Simulation summary

Fe4Co (space group I4/mmm), (001) facet, d_slab = 14.3 Å | r2SCAN+rVV10 | calculated band gap 0.00 eV
θ-Al2O3, (100) facet, d_slab = 11.6 Å | PBEsol | calculated band gap 4.45 eV; vs lab value: bulk Al2O3 (θ, C2/m): band gap 7.4 eV
ScIn2N3 (space group Cmc21), (100) facet, d_slab = 16.0 Å | HSE06 | calculated band gap 2.21 eV
GeSb2Te4 (space group R3m), two-dimensional (2D) nanosheet, 1-layer slab | rev-vdW-DF2 | calculated band gap 0.36 eV
LaYO3 (space group C2/m), (010) facet, d_slab = 5.7 Å | HSE06@PBE | calculated band gap 3.79 eV
rock-salt PbTe (space group Fm-3m), (001) surface, 9.6 Å film | vdW-DF-cx | calculated band gap 0.77 eV; vs lab value: bulk PbTe (Fm-3m): band gap 0.3 eV (approximate)
ZnO, (10-10)-oriented film, ~14 Å thick, outermost Zn replaced by Cd | HSE06@PBE | calculated band gap 2.02 eV
Ta5Sb2As2 (space group C2/m) | revPBE | calculated band gap 0.00 eV